Simulation summary

Q: What does rev-vdW-DF2 with HSE06 band edges give for Y on the Hf site in o-HfO₂ (Pca2₁) (each chemical potential set to the energy per atom of the pure element) (remark: not checked against measurements)?
A: The formation energy with Fermi level in mid gap is 0.38 eV and the most stable charge with Fermi level in mid gap is -1 e.